- ZrVI6 (P-31m): PET-OMat-S+D3(BJ) (machine-learned potential) (remark: not the ground state) mean atomic volume 35.8 Å^3/atom
- PbAuNi₂ (P4/mmm): r2SCAN meta-GGA (remark: without LO-TO splitting) highest phonon wavenumber at q = 0 (without LO–TO splitting) 184 cm⁻¹
- LaYTl2TeS3 (Pm): r2SCAN meta-GGA ⟨ε_∞⟩ 6.906, n_avg (long-wavelength limit, mean over directions) 2.628
- CuY3N (Pm-3m): HSE06 hybrid DFT enthalpy of formation -0.69 eV atom⁻¹
- In₃Al₂GaP₅Bi (Cm): PET-OMAD-S+D3(BJ) (machine-learned potential) isotropic aggregate V_S 2.373 km/s, Θ_D (elastic) 275.5 K
- Sn₂Zr₆O (Fm3̄m): r2SCAN meta-GGA mean atomic volume 20.1 Å^3/atom
- In₂NP (R3m): DFT-LDA D(E) averaged from about 0.2 eV below to about 0.2 eV above E_F 0.088 states/eV per atom
- Sn3S5Se (P3m1), on the lattice of V3S5Se: rVV10+SOC D(E) averaged from about 0.2 eV below to about 0.2 eV above E_F 0.347 states/eV per atom
- AuPd₂Pt (P4/mmm): r²SCAN+rVV10 mean atomic volume 15.4 Å^3/atom
- Cu₃As (Pm3̄m): HSEsol theoretical E_g 1.53 eV
- Lu₃LaS₈ (P1): r²SCAN+rVV10 mean atomic volume 22.6 Å^3/atom
- Al2BiSbO8 (Cmmm): mBJ CBM effective mass 0.30 mₑ
- In₂Rh (Fm3̄m): r2SCAN meta-GGA mean atomic volume 21.1 Å^3/atom
- GaSb-I, +0.75% [110]/[001] shear strain: HSE06 hybrid DFT theoretical E_g 0.74 eV [measured: unstrained GaSb (sphalerite, F-43m): band gap = 0.7 eV]
- ZnRuLaB₂ (I4̄m2): PET-OMat-S (machine-learned potential) single-crystal elastic constant C44 55.23 GPa, isotropic Poisson ratio (VRH) 0.281, v_L (polycrystal) 5.141 km/s, isotropic aggregate V_S 2.839 km/s, Θ_D (elastic) 380.8 K
- RbNa2H3 (Immm), -0.75% uniaxial strain along [001]: HSE06 hybrid DFT (remark: without LO-TO splitting) highest phonon wavenumber at q = 0 (without LO–TO splitting) 915 cm⁻¹